Calculated properties

Calculations on a surface Hf atom (bonded to 4 O, and to 2 C of the adsorbate; 0.8 Å below the adsorbate-free surface's top heavy atom) beside intact adsorbed RuCp2 on HfO2(001) (monoclinic, clean surface) (surface coverage 0.95 nm⁻²) with PBEsol ΔSCF on r2SCAN+rVV10 geometries (remark: its lab check passed, but had no case like this; the surface is metastable, as it has a lower form; a bond of the surface opens; less sure, as electrons probably drifted into a level that the hole pulls down; less sure for a transition metal in a compound) yield a Hf 4f7/2 chemical shift referenced to the substrate's own Hf 4f7/2 line of 0.11 eV.